First-principles data

As3Mg2PSi2 (space group No. 5) by HSE06 -> calculated energy band gap 1.86 eV
InKO2 (space group No. 194) by LDA -> cell volume per atom 13.8 Å^3/atom
I2SeSr2 (space group No. 164) by optB88-vdW -> harmonic mean of the directional hole effective masses 0.662 m0, Voigt–Reuss–Hill shear modulus 10.52 GPa, Hill Young's modulus EH 26.69 GPa, elastic constant C11 42.51 GPa, elastic constant C12 12.53 GPa
CaLi2SSiTe3 (space group No. 8) by PBEsol -> calculated energy band gap 0.75 eV
Ba3Ca4O7 (space group No. 71) by HSE06 -> calculated energy band gap 3.78 eV
PtPdSn4 (space group P4/mmm) by PET-OMAD-S (machine-learned potential) -> lowest optical-branch frequency at the BZ center (negative for an imaginary mode) 66.98 1/cm
Ag3BiMg2O6 (space group No. 12) by r2SCAN -> effective mass of electrons 0.46 m0
AsIn4P3 (space group No. 156), +0.8% uniaxial strain parallel to [0001] by DD-RSH-CAM -> calculated min. direct gap 1.000 eV